DFT results

With LDA, we obtain for orthorhombic SnSi<sub>2</sub>Ge<sub>3</sub> (space group Imm2) a formation enthalpy of 0.04 eV atom⁻¹.
With PBEsol, we obtain for CoNi2Sn6 (space group I4/mmm) (remark: doubtful: it includes the strain energy of another functional's geometry) a formation enthalpy of -0.20 eV atom⁻¹.